Simulation summary

- Al-site-doped AlN (P63mc, [Sn]/([Sn]+[Al]) = 2.78%, N_Sn = 1.3×10²¹ cm⁻³), periodic array of neutral dopants, at the undoped r2SCAN lattice, no spin-orbit coupling: HSE06 on r²SCAN geometries (remark: not checked against measurements) calculated host E<sub>g</sub> without dopants 5.582 eV, calculated bandgap from the top of the filled bands to the bottom of the empty bands in the doped cell, on the sampled k-mesh 0.962 eV